DFT results

- rhombohedral TiNbC2 (R-3m): GGA-PBE net magnetic moment 0.00 μB per atom
- orthorhombic YbLuGa4 (Pmma): r²SCAN net magnetic moment 0.00 μB per atom
- orthorhombic CuSiO3 (Pmma): r2SCAN+D4 net magnetic moment 0.00 μB per atom
- orthorhombic LiCoSiO4 (Imma): r²SCAN net magnetic moment 0.00 μB per atom
- KIrTe2 (R-3m): GGA-PBE net magnetic moment 0.00 μB per atom
- rhombohedral As2TeSe2 (R3m): r2SCAN+rVV10 net magnetic moment 0.00 μB per atom
- Rb2RhH5 (P42nm): r²SCAN net magnetic moment 0.00 μB per atom
- hexagonal ordered Rb0.5Na0.5O (P63/mmc): r²SCAN net magnetic moment 0.00 μB per atom
- tetragonal AuInI4 (I-4): HSE net magnetic moment 0.00 μB per atom
- cubic SrSnO3 (Pm-3m): r²SCAN net magnetic moment 0.00 μB per atom
- orthorhombic BiI3 (Cmcm): GGA-PBE net magnetic moment 0.00 μB per atom
- NiMn(BO3)2 (R-3): r2SCAN+U net magnetic moment 0.10 μB per atom
- β-CdUO4: r²SCAN net magnetic moment 0.00 μB per atom
- orthorhombic Cs2AgAsCl6 (Amm2): r2SCAN+rVV10 net magnetic moment 0.00 μB per atom
- Al6Si4C7N2 (R-3m): r²SCAN net magnetic moment 0.00 μB per atom
- tetragonal LiAcSb2 (P4/nmm): r²SCAN net magnetic moment 0.00 μB per atom
- UTe2I2 (C2/m): r2SCAN+rVV10 net magnetic moment 0.00 μB per atom
- monoclinic NaTaF4 (P21/c): r2SCAN+rVV10 net magnetic moment 0.00 μB per atom
- triclinic ZnNi5O8 (P1): r2SCAN+U net magnetic moment 0.14 μB per atom
- La6CoBi2 (P21/c): r²SCAN net magnetic moment 0.33 μB per atom
- monoclinic NaBiS2 (C2/c): rev-vdW-DF2 net magnetic moment 0.00 μB per atom
- NiScO3 (R3): r2SCAN+U net magnetic moment 0.20 μB per atom
- orthorhombic CuCo2VS4 (Cmm2): r²SCAN net magnetic moment 0.00 μB per atom
- Cr3ZnSb3Te (P3m1): r²SCAN net magnetic moment 0.00 μB per atom
- LiCuO2 (C2/m): r2SCAN+rVV10 net magnetic moment 0.00 μB per atom
- monoclinic RbAs3F10 (Cm): r²SCAN net magnetic moment 0.00 μB per atom
- orthorhombic Ba2ZnF6 (Cmce): r²SCAN net magnetic moment 0.00 μB per atom
- tetragonal CsLa2I4Br (I4/mcm): HSE06+D3 net magnetic moment 0.00 μB per atom
- BaTeS3 (Pnma): GGA-PBE net magnetic moment 0.00 μB per atom
- cubic Fe2CoNi (Pm-3m): r²SCAN net magnetic moment 2.16 μB per atom
- CsCu3Te2 (P-3m1): r2SCAN+rVV10 net magnetic moment 0.00 μB per atom
- rhombohedral Mn3Rh4As (R-3m): r²SCAN net magnetic moment 1.75 μB per atom